DFT results

According to PBEsol+SOC, orthorhombic Sn₂MnSbO₈ (Cmmm) has a density of states within about 0.4 eV of the Fermi level of 0.142 states/eV per atom, a largest spin moment on one atom of 3.614 μB and a largest orbital moment on one atom, in size of 0.008 μB.

According to HSE06, Ba3NiRu2Ir3Sb5As (P1) has a density of states within about 0.4 eV of the Fermi level of 0.449 states/eV per atom.

According to LDA, a (112̄0) slab of rhombohedral Sn₂Pd₄ScY (R3̄m) (4.6 Å film) (remark: doubtful: it includes the strain energy of another functional's geometry) has a surface energy of 1.38 J/m2.

At the r2SCAN level, La substituting for Hf in scheelite HfGeO₄ (1 in 4) (remark: doubtful) shows a substitution energy of 3.66 eV.

According to MACE-MPA-0+D3(BJ) (machine-learned potential), a neutral Se vacancy (site 2 of 5) in trigonal Pt₂SnSSe₅ (P3m1) (36-atom cell, from the pure elements) has a formation energy of 2.18 eV.

At the HSE06 level, monoclinic HgAg₂SiOTeSe₂ (Cm) shows an energy of mixing from Ag2HgSiOTe3 and Ag2HgSiOSe3 in the Cm structure of 11.01 meV/atom.

At the LAK level, a neutral S-on-Te antisite (site 1 of 2) in monoclinic Cd₂STe (Cm) (32-atom cell) shows a calculated widest gap near the Fermi level of 1.039 eV and a calculated gap between filled and empty levels of 1.039 eV.

According to BEEF-vdW, monoclinic Nb₈TaTi₂ (C2/m) has a density of states within about 0.4 eV of the Fermi level of 1.507 states/eV per atom.

At the r2SCAN level, a (110) slab of cubic ZnPdRhY (F4̄3m) (6.8 Å film) shows a surface energy of 1.22 J/m2.

According to r2SCAN, tetragonal ZnCaSiGeN₄ (I4̄) has a volume of 11.9 Å³/atom.

At the HSE06 level, a (100) slab of tetragonal Cs₂GeCl₅Br (I4mm) (11.0 Å film) shows a surface energy of 0.09 J/m2.

At the HSE06 level, a neutral Hf vacancy in rhombohedral FeV₃Hf₂ (R3̄m) (24-atom cell, from the pure elements) (remark: doubtful: it includes the strain energy of another functional's geometry) shows a formation energy of 5.26 eV.

At the PBEsol level, orthorhombic Pd₂₅Ta₉Si₂ (Immm) (middle pair) shows a density of states within about 0.4 eV of the Fermi level of 0.431 states/eV per atom and an interaction energy of the pair (negative for attraction) of 0.171 eV.

At the PBEsol level, trigonal CdCa₂O₃ (P3̄m1) shows a volume of 13.4 Å³/atom.

According to LDA, a (100) slab of tetragonal RhRuBaP₂ (I4̄m2) (7.9 Å film) has a density of states within about 0.2 eV of the Fermi level of 0.640 states/eV per atom.

According to r²SCAN+SOC, a (0001) slab of hexagonal Pt₂Te (P6₃/mmc) (8.7 Å film) has a calculated band gap of 0.00 eV.